First-principles data

crystal  symmetry  system  method  remark  result
C40 tantalum digermanide  -  -  r²SCAN+rVV10  -  r2SCAN+rVV10 work of adhesion to MgO(001) 0.67 J m-2
SnO2(101) on TiO2(101) (P4_2/mnm), lattice match 3  -  -  r²SCAN+rVV10 with HSE06 band edges  -  ΔEv (SnO2 relative to TiO2) -0.526 eV; ΔEc (SnO2 relative to TiO2) -1.05 eV
FeRh(110) on a SrBi2O4(100) substrate  -  -  r²SCAN+rVV10  -  shortest interatomic distance across the interface 2.07 angstrom; interfacial dipole 1.95 eV
TiO2(101) (I4_1/amd) on c-BN(110)  -  -  r²SCAN+rVV10 with HSE06 band edges  -  ΔEv (TiO2 relative to BN) -1.82 eV; ΔEc (TiO2 relative to BN) -4.01 eV
MoPTi  P-62m  -  r²SCAN  -  crystallographic density Dx 6.78 g/cm^3; energy above the convex hull of competing phases -117 meV/atom; atomisation energy per atom 5.56 eV atom⁻¹; density of states at the Fermi level 0.34 per eV per atom
P63/mmc Ru(10-11) on Pnma NiSi(001)  -  -  r²SCAN+rVV10  -  ideal work of separation 4.45 J m-2; shortest interatomic distance across the interface 2.26 angstrom; ΔΦ (Ru relative to NiSi) 0.451 eV
amorphous La0.8Ti0.2O1.6 on GaN  -  -  r²SCAN with hybrid band edges  a learned potential made the glass; this method failed a lab check: barrier for electrons  conduction band offset (La0.8Ti0.2O1.6 relative to GaN) 1.83 eV
P42/mnm MgF2(110) on P63/mmc InGaO3(0001)  -  -  r²SCAN+rVV10  -  ideal work of separation 0.485 J m-2; shortest interatomic distance across the interface 1.96 angstrom; interfacial dipole 1.53 eV
YPt2(110) on an YAlO3(001) substrate  -  -  r²SCAN+rVV10  -  shortest interatomic distance across the interface 2.17 angstrom; interfacial dipole 0.357 eV
LaOBr on PtSe2  -  -  HSE06 with r²SCAN's spin-orbit shift  -  calculated Eg(PtSe2) 1.74 eV; calculated Eg(LaOBr) 5.54 eV
In0.4375Ga0.5625P0.5625Sb0.4375/Cd0.8125Mg0.1875S on InP(110)  -  -  HSE06 + SOC  -  ΔEv (In0.4375Ga0.5625P0.5625Sb0.4375 relative to Cd0.8125Mg0.1875S) 1.76 eV; calculated Eg(In0.4375Ga0.5625P0.5625Sb0.4375) 0.925 eV; calculated Eg(Cd0.8125Mg0.1875S) 2.40 eV
SmSI(0001) on a Ge(110) substrate, lattice match 2  -  -  r²SCAN+rVV10  -  ideal work of separation 0.201 J m-2; shortest interatomic distance across the interface 3.76 angstrom; interfacial dipole -0.306 eV
LaPd3(110) contact on SrP(10-10)  -  -  r²SCAN+rVV10 with HSE06 band edges  this method failed a lab check: a barrier's change between two metals on one substrate  Schottky barrier Φn 0.668 eV; Schottky barrier Φp 0.468 eV
monolayer SnSe supported on ZrN(100)  -  -  r²SCAN+rVV10  the sheet didn't stay whole  unrelaxed work of adhesion 1.35 J m-2; monolayer–substrate separation 2.89 angstrom; contact work function 2.25 eV; sheet-induced vacuum level shift 1.23 eV
AgScO2(01-12) on a MgI2(01-11) substrate, lattice match 3  -  -  r²SCAN+rVV10  -  ideal work of separation 0.492 J m-2; shortest interatomic distance across the interface 1.97 angstrom; interfacial dipole -0.819 eV
Ag in contact with AlGaAs2(001)  -  -  r²SCAN  -  interface energy 0.982 J m-2
Pm-3m LaPd3(110) on P21 Te2O5(001)  -  -  r²SCAN+rVV10  -  shortest interatomic distance across the interface 2.11 angstrom; interfacial dipole -3.23 eV
BaNbO3(110) on a cubic CdS(110) substrate  -  -  r²SCAN+rVV10  this method failed a lab check: work of separation  ideal work of separation 1.28 J m-2
Ta2C(0001) on an AlN(0001)A substrate, lattice match 2  -  -  r²SCAN+rVV10  -  shortest interatomic distance across the interface 2.07 angstrom; interfacial dipole 0.102 eV
LiTl(111) on an Al5C3N(0001) substrate  -  -  r²SCAN+rVV10  this method failed a lab check: work of separation  ideal work of separation 0.724 J m-2
I41/amd Mg2NF(001) on I-43m Li3NbO4(100)  -  -  r²SCAN+rVV10 with HSE06 band edges  -  ΔEv (Mg2NF relative to Li3NbO4) 2.06 eV; ΔEc (Mg2NF relative to Li3NbO4) 0.249 eV
P-43m Cu3TaSe4(110) on Fm-3m CeO2(110)  -  -  r²SCAN+rVV10 with HSE06 band edges  -  ΔEv (Cu3TaSe4 relative to CeO2) 1.78 eV; ΔEc (Cu3TaSe4 relative to CeO2) 0.701 eV
Te(10-10) on a Si(100) substrate  -  -  r²SCAN+rVV10  -  shortest interatomic distance across the interface 2.52 angstrom; interfacial dipole -0.230 eV
MoSi2(001) on a cubic ZnS(110) substrate  -  -  r²SCAN+rVV10  -  shortest interatomic distance across the interface 2.28 angstrom; interfacial dipole -0.145 eV
GaP/GaAs on GaAs0.0625P0.9375(001)  -  -  HSE06 + SOC  -  ΔEc (GaAs relative to GaP) 0.00161 eV; ΔEv (GaP relative to GaAs) -0.705 eV; calculated Eg(GaP) 2.18 eV; calculated Eg(GaAs) 1.48 eV
SrBi2Ta2O9(100) on BaSrTi2O6(110) [perovskite (100)]  -  -  r²SCAN+rVV10 with HSE06 band edges  -  ΔEv (SrBi2Ta2O9 relative to BaSrTi2O6) -0.0704 eV; ΔEc (SrBi2Ta2O9 relative to BaSrTi2O6) 0.360 eV
LaMnSi2  Cmcm  partner: Al(001), face: (0 1 0)  GGA-PBEsol  -  PBEsol work of adhesion Wad of the interface with Al(001) 2.41 J m-2; Wad/W_coh with Al(001) (PBEsol) 1.11
LaMg3(111) on a ThSiO4(110) substrate  -  -  r²SCAN+rVV10  -  shortest interatomic distance across the interface 2.35 angstrom; interfacial dipole -0.565 eV
Al4Fe7Ga  P-3m1  -  r²SCAN  -  formation energy -0.2 eV atom⁻¹
Al(111) on a Nb3Sn(111) substrate  -  -  r²SCAN+rVV10  -  ideal work of separation 3.39 J m-2; shortest interatomic distance across the interface 2.63 angstrom; ΔΦ (Al relative to Nb3Sn) 0.404 eV
ordered Hf0.5Ti0.5N  R-3m  partner: Ni(111)  a learned potential, on a structure that it relaxed and DFT didn't  -  MLIP work of adhesion Wad with Ni(111) (MLIP-relaxed structure, no DFT relaxation) 2.88 J m-2
MgBr2(0001) on Si(111)  -  -  r²SCAN+rVV10 with HSE06 band edges  -  ΔEv (MgBr2 relative to Si) -2.85 eV; ΔEc (MgBr2 relative to Si) 1.49 eV